{"formula": "low-density a-InGaZnO4 (ρ = 4.75 g/cm³)", "case": "Ga atom (neighbours O at 1.82, 1.84, 1.87 and 1.88 Å; nearest metal Zn at 2.81 Å), defect-free, quenched sample 4", "xc": "r2SCAN ΔSCF", "remark": "not checked against measurements; a learned potential made the glass", "Ga 2p core-level shift (CLS) from the mean Ga binding energy in the pristine film [eV]": -0.07}
{"formula": "MgO", "case": "Ga-on-Mg substitution, charge -1, atom: Ga with 6 O at 2.30 to 2.32 Å and 8 Mg at 2.96 to 2.97 Å, part of the defect", "xc": "HSE06 ΔSCF on r2SCAN geometries", "remark": "such values missed their lab check, which had only other elements", "Ga 2p core-level shift with respect to Ga_Mg in the +1 charge state [eV]": -2.81}
{"formula": "GaN", "case": "Sb-on-N substitution, charge 0, atom: Ga with 3 N at 1.94 Å and 1 Sb at 2.37 Å, 2.4 Å from the defect", "xc": "r2SCAN ΔSCF", "remark": "such values missed their lab check, which had only other elements", "Ga 2p core-level binding energy shift from the defect-free crystal [eV]": -0.15, "Ga 2p BE shift due to initial-state effects, relative to the perfect lattice [eV]": 0.17, "ΔEB(Ga 2p) due to final-state effects (vs. the pristine host) [eV]": -0.32}
{"formula": "amorphous In-Ga-Zn oxide (In:Ga:Zn = 1:4:1)", "case": "Ga atom (neighbours O at 1.86, 1.86 and 1.88 Å; H at 1.60 Å; nearest metal Ga at 3.02 Å; 1.6 Å from the defect) at an O vacancy holding two H (charge 0; as two H on metals; the missing O was bonded to 3 Ga; nearest metals Ga at 1.8 Å, Ga at 2.0 Å, Ga at 2.4 Å, Ga at 2.8 Å and Zn at 3.2 Å)", "xc": "r2SCAN ΔSCF", "remark": "not checked against measurements; a learned potential made the glass", "Ga 2p core-level shift (CLS) from the mean Ga binding energy in the pristine film [eV]": -0.01}
{"formula": "a-InGaZnO (In:Ga:Zn = 2:2:1)", "case": "Ga atom (neighbours O at 1.83, 1.89, 1.95 and 2.01 Å; H at 1.82 Å; nearest metal In at 3.03 Å; 1.82 Å from the defect) at interstitial H (charge -1; as H on metal; nearest metals Ga at 1.8 Å, In at 1.9 Å, Ga at 2.8 Å, In at 3.1 Å and In at 3.3 Å)", "xc": "HSE06 ΔSCF on r2SCAN geometries", "remark": "not checked against measurements; a learned potential made the glass; usually not the lowest form at this charge; without the cell's charged background, about 0.2 eV higher per unit of positive charge", "Ga 2p core-level shift (CLS) from the mean Ga binding energy in the pristine film [eV]": -0.28}
{"formula": "amorphous Ga-Zn oxide (Ga:Zn = 5:1)", "case": "Ga atom (with a share of the trapped electrons; neighbours O at 1.85, 1.97 and 2.01 Å; nearest metal Ga at 2.58 Å; 1.45 Å from the defect) at an O vacancy (charge 0; the missing O was bonded to 3 Ga; nearest metals Ga at 1.4 Å, Ga at 1.5 Å, Ga at 2.1 Å, Ga at 3.2 Å and Ga at 3.3 Å)", "xc": "LAK ΔSCF on r2SCAN geometries", "remark": "not checked against measurements; a learned potential made the glass", "Ga 2p core-level shift (CLS) from the mean Ga binding energy in the pristine film [eV]": -0.21}
{"formula": "a-SiO2 on (001)-oriented β-Ga2O3", "case": "Ga atom (bonded to 4 O at 1.82 to 1.89 Å; 4.6 Å into the β-Ga2O3 from the interface) in a stack", "xc": "PBEsol ΔSCF on HSE06 geometries", "remark": "atoms' shifts narrowly missed their lab check; one small model of the interface", "Ga 2p core-level shift (CLS) referenced to the mean binding energy within the β-phase Ga2O3 [eV]": 0.26, "initial-state part of the Ga 2p shift (relative to the mean line inside the β-Ga2O3) [eV]": 0.26, "final-state (screening) part of the Ga 2p shift (relative to the mean line inside the β-Ga2O3) [eV]": 0.00}
{"formula": "coherently strained Al0.25Ga0.75N on GaN(0001)", "case": "Ga atom (bonded to 4 N at 1.95 to 1.96 Å; 1.6 Å into the Al0.25Ga0.75N from the interface at the Ga face (0001) of GaN) in a stack", "xc": "r2SCAN ΔSCF on HSE06 geometries", "remark": "atoms' shifts narrowly missed their lab check; one small model of the interface; the alloy is an ordered stand-in; includes this model's interface dipole", "Ga 2p CLS vs. mean BE inside GaN [eV]": 0.12}